| formula | space group | theory | result |
|---|---|---|---|
| MgCoNiIn | F-43m | DFT (r2SCAN) | elastic constant (C11) 155 GPa; elastic constant (C12) 84.4 GPa; elastic constant (C44) 92.8 GPa |
| Ca2YPt7P3 | I-4m2 | DFT (r2SCAN) | theoretical band gap 0.00 eV |